Computed values

a-Al2O3 (7.2 OH/nm²), reaction O-H* + Hf(NMe2)4 → O-Hf(NMe2)3* + HNMe2 (Hf(NMe2)4 = tetrakis(dimethylamido)hafnium) at a full inhibitor layer of aniline (bound by aniline + OH* → C6H6N* + H2O; 4.5 per nm²), at a gas pressure of 10 Pa, in a 1.11 nm² simulation cell
functional: transition-state theory on r2SCAN+rVV10
remark: not checked against measurements; from a constrained structure, not a true saddle; one patch of a glass that a learned potential made; the final products' energy is unknown; the slab has a lower form; with estimated vibrations
log10 of the net rate per site in s⁻¹, ignoring competing reactions (150 °C): -117.3
log10 of the net rate per site in s⁻¹, ignoring competing reactions (250 °C): -96.0
log10 of the net rate per site in s⁻¹, ignoring competing reactions (350 °C): -81.4

clean W(110), reaction HfCp(NMe2)3 → Hf(C5H5)(NMe2)2* + NMe2* (HfCp(NMe2)3 = (cyclopentadienyl)tris(dimethylamido)hafnium) at a full inhibitor layer of hexanethiol (bound by HexSH → C6H13S* + ½ H2; 6.1 per nm²), less one molecule per cell,, at a gas pressure of 10 Pa, in a 1.48 nm² simulation cell
functional: transition-state theory on optB88-vdW//r2SCAN+rVV10
remark: not checked against measurements; from a constrained structure, not a true saddle; the final products' energy is unknown; the inhibitors move aside, over an unknown barrier; the reference layer relaxed to a lower form; with estimated vibrations
log10 of the net rate per site in s⁻¹, ignoring competing reactions (150 °C): -110.3
log10 of the net rate per site in s⁻¹, ignoring competing reactions (250 °C): -90.6
log10 of the net rate per site in s⁻¹, ignoring competing reactions (350 °C): -77.2

a-SiO2 (4.1 OH/nm²), reaction O-[C3H9Si]* + HfCp(NMe2)3 → O-Hf(C5H5)(NMe2)2* + [C3H9Si]NMe2 (HfCp(NMe2)3 = (cyclopentadienyl)tris(dimethylamido)hafnium) at a full inhibitor layer of (dimethylamino)trimethylsilane (bound by SiMe3(NMe2) + H* → SiC3H9* + C2H7N; 2.8 per nm²), at a gas pressure of 10 Pa, in a 1.45 nm² simulation cell
functional: transition-state theory on r2SCAN+rVV10
remark: not checked against measurements; an unconfirmed saddle; one patch of a glass that a learned potential made; the slab has a lower form; with estimated vibrations
log10 of the net rate per site in s⁻¹, ignoring competing reactions (150 °C): -31.3
log10 of the net rate per site in s⁻¹, ignoring competing reactions (250 °C): -26.3
log10 of the net rate per site in s⁻¹, ignoring competing reactions (350 °C): -22.9

a-HfO2 (6.7 OH/nm²), reaction O-H* + Hf(NMe2)4 → O-Hf(NMe2)3* + HNMe2 (Hf(NMe2)4 = tetrakis(dimethylamido)hafnium) at a full inhibitor layer of bis(dimethylamino)dimethylsilane (bound by SiMe2(NMe2)2 + H* → SiC4H12N* + C2H7N; 1.7 per nm²), less one molecule per cell,, at a gas pressure of 10 Pa, in a 1.19 nm² simulation cell
functional: transition-state theory on rev-vdW-DF2//r2SCAN+rVV10
remark: not checked against measurements; one patch of a glass that a learned potential made; other bonds change too; with estimated vibrations
log10 of the net rate per site in s⁻¹, ignoring competing reactions (150 °C): 4.1
log10 of the net rate per site in s⁻¹, ignoring competing reactions (250 °C): 4.1
log10 of the net rate per site in s⁻¹, ignoring competing reactions (350 °C): 3.8